Calculations on Pb₆SeS₅ [P6̄2m] with r2SCAN (remark: doubtful: the gap is so narrow that the bands may be inverted) yield a directionally averaged hole effective mass (harmonic mean) of 0.082 m₀. With OFR2, we obtain for AlInCl₆ [C2] (remark: doubtful) a directionally averaged hole effective mass (harmonic mean) of 2.489 m₀. Calculations on Mn₂PbI₆ [C2/m] with r2SCAN+rVV10 (remark: doubtful) yield a directionally averaged hole effective mass (harmonic mean) of 0.902 m₀. With PBEsol, we obtain for CoZnMg₂F₈ [P1̄] (remark: doubtful) a directionally averaged hole effective mass (harmonic mean) of 7.455 m₀.